Computed values

Pb3Sn2TiO9 (Pm), +1.6% biaxial strain in the (001) plane, other dimensions held | AM05 | computed minimum direct band gap: 1.488 eV
MgCdS2 (R3m), -2% biaxial strain in the (0001) plane | RPBE (remark: without LO-TO splitting) | ω_max(Γ): 327 1/cm
LuO7Si2Y (C2/m, monoclinic) | MACE-MPA-0 (machine-learned potential) (remark: without LO-TO splitting) | ω_max(Γ): 1050 1/cm
MoO8V3 (C2/m, monoclinic) | MS2 (remark: doubtful: it includes the strain energy of another functional's geometry) | E_f: -2.4 eV/atom
Ga3PSb2 (Imm2, orthorhombic) | MACE-MPA-0 (machine-learned potential) | volume per atom: 26 Å³ per atom
L12 Ga3Lu, +1.5% uniaxial strain along [111] | DFT-PBE (remark: without LO-TO splitting) | ω_max(Γ): 175 1/cm
MgMn5S3Se3 (P3m1, trigonal) | SevenNet-0 (machine-learned potential) (remark: without LO-TO splitting) | ω_max(Γ): 305 1/cm
Ba2LaNbO6 (C2/m, monoclinic) | DFT-r2SCAN (remark: doubtful) | hole conductivity effective mass (directional harmonic mean): 1.725 m_e